First-principles data

Formula; Symmetry; Case; Theory; E_strained − E_unstrained [meV/atom]; Uniaxial stress σ (positive in tension) [GPa]
hexagonal As1 Cr1 Ni1; No. 189; +1.5% strain along [11-20], no Poisson relaxation; MACE-MPA-0 (machine-learned potential); 1.981; 3.094